DFT results

Compound; Symmetry; Theory; Result
In₂AlN₃; Cmc2₁, No. 36; r2SCANh; "calculated minimum direct energy gap 2.02 eV; calculated E_g^SOC 2.02 eV; calculated density 6.13 g/cc; E_hull (compound itself excluded from the hull) 11 meV per atom"
inverse spinel MgGa₂O₄(110); Imma, No. 74; RPBE; H adsorption energy (RPBE) -1.16 eV